amorphous gallium zinc oxide with an atomic Ga:Zn ratio of 1:1, interstitial H (charge 0; as H on metal; nearest metals Zn at 1.7 Å, Zn at 2.4 Å, Ga at 2.6 Å, Zn at 2.9 Å and Ga at 3.0 Å); HSE06 on r²SCAN geometries (remark: not checked against measurements; a learned potential made the glass; this form is never the stable one in HSE06); second-moment width √M2 of the full In, Ga and H ESR hyperfine envelope 17.9 mT; second-moment width √M2 of the full In, Ga and H ESR hyperfine envelope omitting the nucleus with the largest share of M2 1.1 mT; spin participation ratio (as a fraction of a cell of about 160 atoms) 0.032
Bi-doped tetragonal (P42/nmc) Hf0.5Zr0.5O2 with Bi on 18.8% of cation sites and compensating vacancies on 4.69% of O sites, stress-free, one quasi-random Hf13Zr13Bi6O61 cell; LDA (remark: the same calculation in r2SCAN+rVV10 missed its lab check; the tetragonal cell is distorted, and is tetragonal only on average); energy difference from the polar Pca2_1 phase, E − E(Pca2_1) -32.1 meV per formula unit